{"formula": "amorphous Al2O3 surface bearing 7.2 OH groups per nm²", "case": "dichlorodimethylsilane adsorbed, 1.11 nm² cell", "xc": "r²SCAN+rVV10", "remark": "one patch of a glass that a learned potential made; the slab has a lower form", "shortest distance from the molecule's Si to the surface's O [Å]": 1.75, "shortest distance from the molecule's Cl to the surface's H [Å]": 1.99, "elongation of the molecule's most stretched Si-Cl bond on adsorption [%]": 16, "net Bader charge of the adsorbed molecule [e]": 0.08}